Calculated properties

Calculations on NH₂/Cu₂O(111), clean surface (adsorbed as the whole molecule, 0.81 per square nanometre) with HSE06-D3//r2SCAN+rVV10 (remark: not checked against measurements; distant slab atoms move, so it may depend on the cell's size; the surface is metastable, as it has a lower form) yield an electronic adsorption energy ΔE_ads, exothermic negative of -2.78 eV.

Calculations on Hf(OMe)4 adsorbed on hydroxylated monoclinic ZrO2(-111), with 4.5 bridging OH per nm² (adsorbed as the whole molecule, 0.75 per square nanometre) with ωB97M-V//r2SCAN+rVV10 (remark: not checked against measurements; counts from the monomer, though the vapour can be largely dimers; a bond of the surface opens) yield an electronic adsorption energy ΔE_ads, exothermic negative of -4.30 eV.

With r2SCAN+rVV10, we obtain for AsH3 adsorbed on bare amorphous InGaZnO4 (coverage 0.86 per nm², intact) (remark: not checked against measurements; one small patch, and a learned potential made the glass) an electronic adsorption energy ΔE_ads, exothermic negative of -1.00 eV.

With RPA+rSE@PBEsol//r2SCAN+rVV10, we obtain for SiH4 adsorbed on AlN(0001), with NH2 on three in four of the top Al atoms and NH3 on the rest (coverage 1.00 per nm², intact) (remark: not checked against measurements; the slab has an unscreened polarization field) an electronic adsorption energy ΔE_ads, exothermic negative of -0.20 eV.